Simulation summary

B-doped wurtzite GaN with B on 8.33% of cation sites, film orientation (0001), +1% biaxial strain, Ga$_{44}$B$_{4}$N$_{48}$ simulation cell, one quasi-random structure by r2SCAN+rVV10 (remark: not checked against measurements) -> piezoelectric coupling coefficient k$_{t}$^2 1.5 %